{"compound": "Na₆HgBi₅", "space_group": "Cmmm, #65", "method": "r2SCAN+rVV10", "volume [Å³/atom]": 27.2}